DFT results

We ran r2SCAN meta-GGA on Sc8Fe2Pt (C2/m) and found that its formation energy from the elements is -0.2 eV/atom.